{"compound": "WPtAg", "space_group": "P4/nmm", "method": "HSE06", "electronic density of states near the Fermi level (within about 0.4 eV) [states/eV per atom]": 0.333}
{"compound": "Ba2CuZnO4", "space_group": "P4/mmm", "system": "Sb substituting for Cu, 1 in 4", "method": "BEEF-vdW", "electronic density of states near the Fermi level (within about 0.4 eV) [states/eV per atom]": 0.261}
{"compound": "In2GaP2As", "space_group": "P-3m1", "system": "neutral v_P center, 24-atom supercell", "method": "optB88-vdW", "electronic density of states near the Fermi level (within about 0.4 eV) [states/eV per atom]": 0.381}
{"compound": "BaPtGa3", "space_group": "I4mm", "system": "neutral v_Ga center (4-fold site), 25-atom supercell", "method": "PBEsol", "electronic density of states near the Fermi level (within about 0.4 eV) [states/eV per atom]": 0.516}
{"compound": "Hf3Zr3GeSi2", "space_group": "P-62m", "method": "r2SCAN+rVV10", "electronic density of states near the Fermi level (within about 0.4 eV) [states/eV per atom]": 0.563}
{"compound": "SrCa8Mg4", "space_group": "C2/m", "method": "N12", "electronic density of states near the Fermi level (within about 0.4 eV) [states/eV per atom]": 1.048}
{"compound": "Ta3V2CN4", "space_group": "P-6m2", "method": "HISS", "electronic density of states near the Fermi level (within about 0.4 eV) [states/eV per atom]": 0.271}
{"compound": "Ti2GaN MAX phase", "system": "Nb_Ti center, 1 of 16 replaced", "method": "LDA", "electronic density of states near the Fermi level (within about 0.4 eV) [states/eV per atom]": 0.437}
{"compound": "MgAu8Ga2", "space_group": "P-1", "system": "neutral v_Au center (site 1 of 4), 33-atom supercell", "method": "HSE06", "electronic density of states near the Fermi level (within about 0.4 eV) [states/eV per atom]": 0.214}
{"compound": "RuAgSn4", "space_group": "Fmmm", "method": "vdW-DF2", "electronic density of states near the Fermi level (within about 0.4 eV) [states/eV per atom]": 0.412}
{"compound": "Ti6CSb", "space_group": "R-3", "system": "Sn_Sb center, 1 of 4 replaced", "method": "LDA", "electronic density of states near the Fermi level (within about 0.4 eV) [states/eV per atom]": 0.894}
{"compound": "WReSe4", "system": "isolated sheet", "method": "SCAN", "electronic density of states near the Fermi level (within about 0.4 eV) [states/eV per atom]": 0.363}
{"compound": "Sr3In7Ga4", "space_group": "P-1", "method": "HSE06", "electronic density of states near the Fermi level (within about 0.4 eV) [states/eV per atom]": 0.300}
{"compound": "Rh3Al", "space_group": "P4/mbm", "system": "Ag substituting for Rh (12-fold site), 1 in 24", "method": "r2SCAN", "electronic density of states near the Fermi level (within about 0.4 eV) [states/eV per atom]": 0.784}
{"compound": "Au4CuInSn6", "space_group": "R3", "system": "Li_Au center (site 1 of 4), 1 of 8 replaced", "method": "HSE06", "electronic density of states near the Fermi level (within about 0.4 eV) [states/eV per atom]": 0.352}
{"compound": "SrMg3Cu8", "space_group": "P3m1", "method": "mBEEF", "electronic density of states near the Fermi level (within about 0.4 eV) [states/eV per atom]": 0.335}
{"compound": "Fe2Co2Ni3Au5", "space_group": "Cm", "method": "BEEF-vdW", "electronic density of states near the Fermi level (within about 0.4 eV) [states/eV per atom]": 0.897, "spin polarization around the Fermi energy [%]": -64.26, "highest spin moment of any atom [Bohr magnetons]": 2.895}
{"compound": "Mg6PtGa2", "space_group": "P-62m", "method": "LDA", "electronic density of states near the Fermi level (within about 0.4 eV) [states/eV per atom]": 0.346}
{"compound": "TaPd2Cu", "space_group": "I4/mmm", "system": "neutral Cu_Pd center, 32-atom supercell", "method": "PBEsol", "electronic density of states near the Fermi level (within about 0.4 eV) [states/eV per atom]": 0.571}
{"compound": "Ba3Zr2TaO9", "space_group": "P-3m1", "method": "vdW-DF3-opt2", "electronic density of states near the Fermi level (within about 0.4 eV) [states/eV per atom]": 0.186}
{"compound": "gamma-Ti3O5", "method": "LDA (VWN)", "electronic density of states near the Fermi level (within about 0.4 eV) [states/eV per atom]": 0.716}
{"compound": "Pt2Ni3Sn4", "space_group": "P3m1", "system": "neutral Ni_Pt center (8-fold site), 36-atom supercell", "method": "PBEsol", "electronic density of states near the Fermi level (within about 0.4 eV) [states/eV per atom]": 0.461}
{"compound": "Sc6BSe5", "space_group": "C2/m", "system": "neutral Se_i center, 36-atom supercell", "method": "LDA", "electronic density of states near the Fermi level (within about 0.4 eV) [states/eV per atom]": 0.418}
{"compound": "Sr2Au4Ga3Al", "space_group": "P-4m2", "system": "neutral Ga_Au center (site 1 of 3), 30-atom supercell", "method": "PBEsol", "electronic density of states near the Fermi level (within about 0.4 eV) [states/eV per atom]": 0.429}
{"compound": "L21 TiCu2Al", "system": "W_Cu center, 1 of 16 replaced", "method": "SOGGA", "electronic density of states near the Fermi level (within about 0.4 eV) [states/eV per atom]": 0.454}
{"compound": "W2V2S5Te3", "space_group": "Pm", "system": "neutral S_W center (3-fold site), 24-atom supercell", "method": "r2SCAN+D3(BJ)", "electronic density of states near the Fermi level (within about 0.4 eV) [states/eV per atom]": 0.352}
{"compound": "In3GaP2Sb2", "space_group": "R3m", "system": "neutral In_Ga center, 32-atom supercell", "method": "r2SCAN", "electronic density of states near the Fermi level (within about 0.4 eV) [states/eV per atom]": 0.034}
{"compound": "Cu3Al", "space_group": "I4/mmm", "system": "Pd_Cu center (site 2 of 2), 4.17% Pd substitution", "method": "r2SCAN+rVV10", "electronic density of states near the Fermi level (within about 0.4 eV) [states/eV per atom]": 0.277}
{"compound": "PdPtSn", "space_group": "P-62m", "system": "Ni_Pt center, 1 of 9 replaced", "method": "HSE06", "electronic density of states near the Fermi level (within about 0.4 eV) [states/eV per atom]": 0.222}
{"compound": "BaAg2Bi2", "space_group": "Cmme", "system": "Au_Bi center (5-fold site), 1 of 12 replaced", "method": "vdW-DF-C09", "remark": "doubtful", "electronic density of states near the Fermi level (within about 0.4 eV) [states/eV per atom]": 0.281}
{"compound": "ScGe2BiTe5", "space_group": "R3m", "system": "Al substituting for Ge (site 1 of 2), 25% Al", "method": "LDA", "electronic density of states near the Fermi level (within about 0.4 eV) [states/eV per atom]": 0.295}
{"compound": "Hf3ZrRu4", "space_group": "Pmmm", "system": "neutral v_Ru center (next to 8 Hf), 32-atom supercell", "method": "HSE06", "electronic density of states near the Fermi level (within about 0.4 eV) [states/eV per atom]": 0.211}